| formula | space group | functional | magnetic moment per atom [Bohr magnetons per atom] |
|---|---|---|---|
| CdZnF5 | C2/c | DFT-r2SCAN | 0.0 |
| Cr2PaSbO8 | I-4m2 | r2SCAN+U | 0.3 |